Computed values

When Mg5YPt (Cmcm) is calculated with AM05, the density of electronic states g(E) within roughly 0.4 eV on either side of the Fermi level is 0.486 states/eV per atom.